Simulation summary

SOGGA gives vanadium manganese silicide (V$_3$Mn$_4$Si) in Pmmm, No. 47 (remark: doubtful) a net magnetic moment of 0.2 μB/atom.
HISS gives CoPt$_6$Ni intermetallic in P4/mmm, No. 123 a net magnetic moment of 0.6 μB/atom.
DFT-r2SCAN predicts that MnSbS2Br in C2/m (-3% biaxial strain in the (001) plane, other dimensions held) has a net magnetic moment of 1.0 μB/atom.
DFT-HSE06 gives FeMnNi$_3$ intermetallic in Imm2, No. 44 a net magnetic moment of 1.8 μB/atom.
TM gives FeIrMnGa intermetallic in F$\bar{4}$3m, No. 216 a net magnetic moment of 1.5 μB/atom.
PBEsol+SOC predicts that FeCoNi$_2$ intermetallic in I4/mmm, No. 139 (-2.4% biaxial strain in the (001) plane) has a net magnetic moment of 1.4 μB/atom.
HSEsol predicts that MoNi$_3$ intermetallic in R$\bar{3}$m, No. 166 has a net magnetic moment of 0.5 μB/atom.
DFT-PBEsol predicts that Cr$_8$Co intermetallic in I4/mmm, No. 139 (-2.4% uniaxial strain along [100]) has a net magnetic moment of 0.3 μB/atom.
optPBE-vdW predicts that copper aluminum fluoride (CuAlF$_6$) in P3, No. 143 has a net magnetic moment of 0.1 μB/atom.
DFT-PBEsol predicts that Rh2Si2U in P4/nmm, tetragonal has a net magnetic moment of 0.2 μB/atom.
DFT-r2SCAN predicts that NbCu7 in Fm-3m has a net magnetic moment of 0.2 μB/atom.
PBEsol+SOC gives vanadium nickel silicide (VNi$_2$Si$_3$) in Fmmm, No. 69 a net magnetic moment of 0.1 μB/atom.
DFT-PBEsol predicts that La$_2$CoSn intermetallic in Pnma, No. 62 has a net magnetic moment of 0.1 μB/atom.
MVS gives Fe3HoZn2 in P6/mmm, hexagonal a net magnetic moment of 1.8 μB/atom.
DFT-HSE06 predicts that Sr3RuFe2O9 in P-3m1 (-1% biaxial strain in the (11-20) plane) has a net magnetic moment of 0.8 μB/atom.
DFT (LDA) gives USn intermetallic in R$\bar{3}$m, No. 166 (+1.6% uniaxial strain along [0001]) a net magnetic moment of 0.9 μB/atom.